DFT results

Be4SeO7 [F-43m, cubic], temperature: 450
functional: r²SCAN
lattice thermal conductivity along the c axis at 450 K (BTE, r2SCAN): 27.47 W/mK

ordered MgSe0.5S0.5 [P-4m2, tetragonal], temperature: 450
functional: r²SCAN
lattice thermal conductivity along the c axis at 450 K (BTE, r2SCAN): 11.08 W/mK

BeAlAsTe [R3m, rhombohedral], temperature: 450
functional: r²SCAN
lattice thermal conductivity along the c axis at 450 K (BTE, r2SCAN): 28.66 W/mK